CdZn4S2Se3 [Imm2, orthorhombic] | PET-OMAD-S (machine-learned potential) | E_form: -0.69 eV/atom
TiSn3S6Se2 [R-3m, rhombohedral] | r2SCAN+rVV10 | E_form: -0.74 eV/atom
Ca8Co [Fm-3m, cubic] | LDA (remark: doubtful: it includes the strain energy of another functional's geometry) | E_form: 0.06 eV/atom
Hf2Ti4NiSb [Pm] | PBEsol | E_form: -0.25 eV/atom
Bi2Te3-type indium(III) telluride | PET-MAD-S 1.6 (machine-learned potential) (remark: doubtful: it includes the strain energy of another functional's geometry) | E_form: -0.39 eV/atom; vs measured: In2Te3 (cubic, F-43m): formation enthalpy -191 kJ/mol
Ga5N2PBi2 [R3m, rhombohedral] | PBEsol | E_form: -0.06 eV/atom
Mg3VNi4 [R-3m, rhombohedral] | r2SCAN | E_form: -0.09 eV/atom
MgAg6Al [P4/mmm, tetragonal] | r2SCAN | E_form: -0.08 eV/atom
SrHOBr [C2/m, monoclinic] | PBEsol | E_form: -2.11 eV/atom
Zr2Ti5C3N4 [R3m, rhombohedral] | PET-OMat-S (machine-learned potential) | E_form: -1.37 eV/atom
silver copper sulfide [Ima2, orthorhombic] | PBEsol+D3(BJ) (remark: doubtful: it includes the strain energy of another functional's geometry) | E_form: -0.03 eV/atom
HfZrW2C4 [P2/m, monoclinic] | r2SCAN | E_form: -0.55 eV/atom